DFT results

We ran r2SCAN+rVV10 on Ti5Te6 (C2/m) (remark: the magnetic order is undecided) and found that its net magnetization is 0.00 μ_B/atom. When In5BiSe (C2/m) is calculated with r2SCAN+rVV10, the ΔHf is -0.15 eV per atom. We ran r2SCAN+rVV10 on Be4ZnTe5 (I-4) and found that its volume is 23.4 Å³ per atom. When TmB12C2(010) (Imma) is calculated with r2SCAN, the E_vac − EF is 3.77 eV. When MnO(301) (P4_2/mnm) is calculated with r2SCAN+U, the surface energy γ is 0.99 J/m2. We ran r2SCAN+rVV10 on the (101) surface of Mg2HgCdTe4 (I-4) and found that its surface energy γ is 0.52 J/m2. We ran r2SCAN+rVV10 on In2SbSe5 (P2/c) and found that its D_calc is 5.59 g/cc, its E_compound − E_competing phases is 31 meV/atom, its cohesive energy is 3.19 eV per atom and its DOS at EF is 0.09 per eV per atom. When Bi3Rh (Im-3) is calculated with r2SCAN+rVV10, the volume is 28.1 Å³ per atom. When WVC2 (P6_3/mmc) is calculated with r2SCAN, the D_calc is 11.11 g/cc, the E_compound − E_competing phases is 152 meV/atom, the cohesive energy is 7.21 eV per atom and the DOS at EF is 0.33 per eV per atom. We ran r2SCAN on Ni5B3 (Amm2) and found that its volume is 8.5 Å³ per atom. We ran r2SCAN on Fe2(P2O7)Cl2 (C2) and found that its largest atom-resolved magnetic moment is 3.76 μ_B, its saturation magnetization is 0.00 T and its FM stabilisation energy against the most favourable competing order is -18 meV per magnetic atom. When Sn4MoNb (P6_222) (without spin polarization) is calculated with r2SCAN, the volume is 21.6 Å³ per atom.